Compound  Case  Method  Remark  Solution energy (from the free gas, negative if bound) [eV]  Zero-point correction to the solution energy [eV]
a-As2Se3  one NO molecule, lowest-energy solute site in one amorphous cell, centred 2.76 Å from the nearest atom of the solute-free host, minimum solute–host separation r(N–Se) = 2.90 Å  r2SCAN+rVV10  not checked against measurements; a learned potential made the glass; the search can miss sites where the gas takes an electron or reacts  -0.35  0.03